| crystal | space group | system | functional | remark | result |
|---|---|---|---|---|---|
| Ag2Al2S2TeSe | P1 | P1 order with 50% unlike pairs | LAK | doubtful: it includes the strain energy of another functional's geometry | formation energy -0.56 eV/atom |
| GaVO4 | Cmcm | +0.75% uniaxial strain along [100] | HSE06 | - | a-axis lattice constant 5.610 Å; cell parameter along the b axis 8.206 Å; lattice constant c 6.048 Å; density 4.406 g/cm^3; average nearest-neighbour interatomic distance 1.742 Å; smallest first-neighbour distance of oxygen 1.640 Å |
| La2CdO4 | Cmce | - | SevenNet-0 (machine-learned potential) | - | largest normal-mode wavenumber at the simulation cell's Brillouin-zone center 533.6 cm-1 |
| Ag₂AuSb₄ | No. 12 | - | PET-OMAD-S (machine-learned potential) | - | V/N 23.4 Å³ per atom |